crystal, case, theory, remark, result
S on Si's site near the interface of pseudomorphic Si0.75Ge0.25 on Si(001), "2.1 Å into the Si0.75Ge0.25 from interface 1, at a site bonded to 4 Si, Fermi level at the VBM of Si0.75Ge0.25, against orthorhombic S8 and Si", HSE06, one site in one model; not checked against measurements, defect formation energy in charge state +2 0.80 eV; defect formation energy in charge state +1 1.05 eV; defect formation energy in charge state 0 1.74 eV
O-vacancy defect in an a-In-Al-O film composition of In:Al = 2:1 (atomic), "mean over sites, E_F = E_CBM, vs. ½O2", HSE06 (relaxed in HSE06), a learned potential made the glass; not checked against measurements, formation energy in charge state +2 3.18 eV
interstitial O near the interface of Al2O3 on cation-terminated In0.5Ga0.5As(001), "0.8 Å into the In0.5Ga0.5As from interface 2, the lower cation-terminated (001) face of In0.5Ga0.5As against Al2O3, bonded to 1 As + 1 In at charge 0, bonded to 1 Ga + 2 In at charge -2, Fermi level at the VBM of In0.5Ga0.5As, against O2 molecules", HISS, one site in one model; not checked against measurements, defect formation energy in charge state 0 -1.37 eV; defect formation energy in charge state -1 0.77 eV; defect formation energy in charge state -2 0.69 eV
interstitial H near the interface of Si3N4 with Al0.25Ga0.75N of either polarity, "2.0 Å into the Al0.25Ga0.75N from interface 2, the N face, (000-1), of Al0.25Ga0.75N against Si3N4, bonded to 1 N at charge +1, bonded to 3 Al at charge -1, Fermi level at the VBM of Al0.25Ga0.75N, against H2 molecules", r2SCAN, one site in one model; not checked against measurements, defect formation energy in charge state +1 -1.21 eV; defect formation energy in charge state 0 2.54 eV; defect formation energy in charge state -1 3.91 eV
interstitial H in amorphous In2O3 (in cells of 150 atoms), "mean over sites, E_F = E_CBM, vs. ½H2", HISS, a learned potential made the glass; not checked against measurements, "formation energy in charge state +1 -1.00 eV; E_f (q = -1, hydride only at q = -1) 1.38 eV"
CH2NC adsorbed on RuAl(110) exposing both Al and Ru atoms, -, optB88-vdW//rev-vdW-DF2, the same calculation in rev-vdW-DF2 missed its lab check, "ΔE_f (vs. CH4(g), NH3(g), H2(g)) 2.79 eV"
cyclo[C(CH3)CH(O)CHCCH] adsorbed on Ir(100), -, r2SCAN+rVV10//rev-vdW-DF2, the same calculation in rev-vdW-DF2 missed its lab check, "ΔE_f (vs. CH4(g), H2O(g), H2(g)) 5.77 eV"
interstitial O defect in the near-interface region of a SiO2/4H-SiC(1-100) stack, "a-SiO2, 0.1 Å from interface 2, bonding 3 Si (charge +2) / 2 Si (charge -2), E_F = E_v of 4H-SiC, vs. the O2 molecule", HSE06, one site in one model; not checked against measurements, defect formation energy in charge state 0 -1.30 eV